Computed values

Bi3SbS6 [Cmc21], (100) surface, 10.9 Å film; N12 (remark: doubtful: the cells may differ in a second way, such as a distortion that only some of them made, so their differences needn't come from the stated change); ionization potential 5.0 eV
Sc2V3O8 [C2/m], (100) surface, 14.9 Å film; r2SCAN+rVV10; ionization potential 1.5 eV
P2S3 [Pmn21], sheet, 1 layer; LDA; ionization potential 6.1 eV
InCdPSe, (11$\bar{2}$0) slab, around 8 Å in thickness, indices relative to the ordered structure's axes; HSE06; ionization potential 6.0 eV